Calculated properties

Formula	Case	Functional	Remark	Formation energy (charge +3) [eV]	Formation energy (charge +2) [eV]	Formation energy (charge +1) [eV]
amorphous InGaZnO4	Re on In's site, mean over sites, Fermi level at the valence band's top, against hcp Re and tetragonal In	r2SCAN	the same calculation in HSE06 failed its lab check; a learned potential made the glass	-2.40	-1.35	0.42